Calculated properties

1. HfS2 (space group C2/m): AM05 computed E$_g$ 1.05 eV; vs lab value: HfS2 (P-3m1): band gap 1.96 eV (indirect)
2. 2-manganese tetraphosphide (space group P$\bar{1}$, No. 2), (010) plane strained biaxially by -2%: hybrid DFT (HSE06) computed E$_g$ 1.58 eV; vs lab value: unstrained MnP4 (monoclinic 8-layer (8L), C2/c): band gap 0.28 eV (single crystal, thermal gap, twice the resistivity activation energy, resistivity vs temperature)
3. Ba2SrCd2 (space group P-3m1), on the lattice of Ba2SrIn2: r²SCAN+D4 computed E$_g$ 0.00 eV
4. PbCdSSe (space group P3m1, No. 156): hybrid DFT (HSE06) computed E$_g$ 1.50 eV